First-principles data

According to HSE06, Al4Sb3As in P-43m (remark: doubtful: it includes the strain energy of another functional's geometry) has a ΔH_mix relative to AlAs (F-43m) and AlSb (F-43m) of 25.53 meV atom⁻¹.